Simulation summary

## trigonal Co<sub>3</sub>Fe<sub>2</sub>Ga [P-3m1, no. 164]
r2SCAN meta-GGA results
local magnetic moment on Ga: -0.07 Bohr magnetons

## tetragonal Co<sub>9</sub>Ga<sub>4</sub>La [I4/mcm, no. 140]
r2SCAN meta-GGA results
local magnetic moment on La: -0.14 Bohr magnetons
local magnetic moment on Ga: -0.06 Bohr magnetons